Simulation summary

LiNbN₂ (0001) surface (R-3m)
functional: r²SCAN
valence band maximum below the vacuum level: 3.43 eV

ScInTe₃ (010) surface (Cmc2₁)
functional: r²SCAN+rVV10
valence band maximum below the vacuum level: 5.46 eV

NiSn(BO₃)₂ (10-14) surface (R-3)
functional: r²SCAN
valence band maximum below the vacuum level: 6.82 eV

SrPb₃O₄ (10-10) surface (P-62c)
functional: r²SCAN
valence band maximum below the vacuum level: 5.60 eV

MgCdS₂ (112) surface (P-4m2)
functional: r²SCAN
valence band maximum below the vacuum level: 6.51 eV

zinc polonide (ZnPo) (F-43m), (110) surface plane
functional: r²SCAN
valence band maximum below the vacuum level: 4.89 eV

IrAsSe (100) surface (P2₁3)
functional: r²SCAN
valence band maximum below the vacuum level: 5.18 eV

TiNb₃O₆ (10-11) surface (R-3)
functional: r²SCAN
valence band maximum below the vacuum level: 4.63 eV